First-principles data

| Formula | Case | Theory | Remark | Basal-plane static dielectric constant at fixed strain | Static relative permittivity ε_r along c at constant strain |
|---|---|---|---|---|---|
| B-substituted wurtzite AlN (25% of all cation sites) with substitution limited to every second c-plane cation layer | σ = 0, Al36B12N48 supercell | DFT-r2SCAN | - | 9.63 | 9.63 |
| Mg and Ge co-doped wurtzite AlN (8.33% and 8.33% of cation sites, respectively) | unstressed, disorder represented by a single Al40Mg4Ge4N48 quasirandom cell | DFT (LDA) | - | 8.32 | 9.78 |
| wurtzite ZnO with Na on 4.17% of the cation sites and Sc on 4.17% of the cation sites | stress-free, one quasi-random Zn44Na2Sc2O48 cell | r²SCAN+rVV10 | not checked against measurements | 8.52 | 9.68 |
| wurtzite AlN alloyed with Dy at 25% of the cation sites | unstressed, disorder represented by a single Al36Dy12N48 quasirandom cell | DFT-HSE06 | - | 9.62 | 12.22 |
| Mg and Sn co-doped wurtzite GaN (25% and 25% of cation sites, respectively) | unstressed, disorder represented by a single Ga24Mg12Sn12N48 quasirandom cell | DFT-r2SCAN | not checked against measurements | 10.44 | 11.76 |
| wurtzite GaN with La on 8.33% of the cation sites | (0001) film at -2% biaxial strain, one quasi-random Ga44La4N48 cell | r²SCAN+rVV10 | not checked against measurements | 10.68 | 12.19 |
| wurtzite GaN with Sc on 25% of the cation sites | (0001) film at +2% biaxial strain, one quasi-random Ga36Sc12N48 cell | DFT-r2SCAN | not checked against measurements | 11.01 | 13.71 |
| Mg and Ta co-doped wurtzite AlN (25% and 12.5% of cation sites, respectively) | unstressed, disorder represented by a single Al30Mg12Ta6N48 quasirandom cell | DFT-PBEsol | - | 9.48 | 12.12 |